β-gallia, Se replacing O (Se_O), charge +1, spin 1/2, on the O site with 3 Ga at a mean 1.91 Å, about C1 symmetry, nucleus: Ga with 5 O at 1.91 to 2.07 Å and 1 Se at 2.51 Å, 2.51 Å from the atom with the most spin by PBEsol on HSE06 geometries (remark: this charge is never the stable one; the isotropic part lacks core polarization) → isotropic ⁶⁹Ga hyperfine coupling a 52.6 MHz, axial ⁶⁹Ga hyperfine coupling b (A∥ = a + 2b) 10.2 MHz